Compound  Space group  Case  Functional  Workfunction [eV]  expt.
monoclinic NiPd₃Si₄(001)  P2₁/m  without spin polarization  r2SCAN  4.67  -
rhombohedral YbCN₂(022̄1)  R3̄m  -  r2SCAN  3.33  -
tetragonal Ta₃Co₂Pd₂(110)  I4/mmm  -  r2SCAN  4.57  -
C15 SrIr₂(111)  -  -  r2SCAN  2.41  -
B2 CuBe(110)  -  -  r2SCAN  5.13  -
hexagonal PtSn(101̄0)  -  -  PBEsol  4.39  -
IrCu2Zn  Cmcm  (110) surface  r2SCAN  4.81  -
orthorhombic Ni₃GeN(130)  Cmcm  without spin polarization  PBEsol  4.65  -
hexagonal Pt₃B(112̄0)  P6₃22  -  r2SCAN  5.54  -
La2InGe2  P4/mbm  (210) surface  r2SCAN  3.61  -
orthorhombic Y₅Ni₁₀Al₂(150)  Imm2  without spin polarization  r2SCAN  3.58  -
orthorhombic BaNi₂P₄(101)  Fddd  without spin polarization  r2SCAN  3.84  -
orthorhombic SrNiIn₄(110)  Cmcm  without spin polarization  r2SCAN  3.47  -
CoRuOsAu2Al4  Cmcm  (010) surface, no spin  r2SCAN  5.21  -
TaNTe  P4/nmm  (001) surface  r2SCAN  5.28  -
orthorhombic NiPtSi(112)  Pnma  without spin polarization  r2SCAN  5.09  -
trigonal Pb₆Zr₁₅N₁₀(0001)  P3̄m1  -  r2SCAN  4.62  -
fct FePt(100)  -  -  r2SCAN  4.51  -
CaLaO2  R-3m  (10-17) surface  r2SCAN  2.61  -
monoclinic RuOsP₄(110)  P2/m  -  r²SCAN+rVV10  5.07  -
cubic RaNbO₃(211)  Pm3̄m  -  r²SCAN+rVV10  2.38  -
trigonal Hf₈N(022̄1)  P3̄m1  -  r2SCAN  3.87  -
tetragonal PdSn₂(112)  P4/mbm  -  r2SCAN  4.41  -
C15 Laves phase BaPd2  Fd-3m  (100) surface  r2SCAN  2.73  -
monoclinic Pd₁₆B₃(101̄)  C2/c  -  r2SCAN  4.41  -
tetragonal Re₂Ga₃(001)  I4/mmm  -  r²SCAN+rVV10  3.63  -
hexagonal Ti₅Si₃(0001)  P6₃/mcm  -  PBEsol  3.29  Ti5Si3 (P63/mcm): work function = 3.71 eV
LaSbSe4  P21/m  (114) surface  r²SCAN+D4  4.55  -
tetragonal Li₄RhH₄(001)  I4/m  -  PBEsol  3.14  -
La2BC  C2/m  (201) surface  PBEsol  2.69  -
ZrRuB  Pmma  (211) surface  PBEsol  4.11  -
LiPt2Al  P4/mmm  (111) surface  r2SCAN  4.57  -